DFT results

Formula & Functional & Remark & Standard reduction potential vs SHE [V] \\
\hline
the aqueous half-reaction [WOF2(OH)2]⁻ + H2O + e⁻ ⇌ [WF2(OH)4]²⁻ & r2SCAN-D4/SMD//B3LYP-D4 with no outer waters and a literature proton hydration energy & the same calculation in ωB97M-V/SMD missed its lab check; the method's mean absolute error on like measurements is 0.26 V & -1.97 \\
aqueous half-reaction [TeOF3(OH)2]⁻ + 2 H⁺ + 2 e⁻ ⇌ [TeF3(OH)2]⁻ + H2O & PBE0-D3(BJ)/SMD//B3LYP-D4 with no outer waters & the same calculation in ωB97M-V/SMD missed its lab check; the method's mean absolute error on like measurements is 0.38 V & 1.18 \\
the aqueous half-reaction [Cu(NH3)(H2O)5]³⁺ + e⁻ ⇌ [Cu(NH3)(H2O)4]²⁺ + H2O & PBE0-D3(BJ)/SMD//B3LYP-D4 with 12 explicit outer waters & the method's mean absolute error on like measurements is 0.19 V; a structure keeps a stray imaginary mode & 2.74 \\
the aqueous half-reaction [CeF4(H2O)4] + e⁻ ⇌ [CeF4(H2O)3]⁻ + H2O & r2SCAN-D4/SMD//B3LYP-D4 with no outer waters and a literature proton hydration energy & the same calculation in ωB97M-V/SMD missed its lab check; the method's mean absolute error on like measurements is 0.26 V; Ce's f orbital was held fixed, which can move it by several kJ/mol & -0.41 \\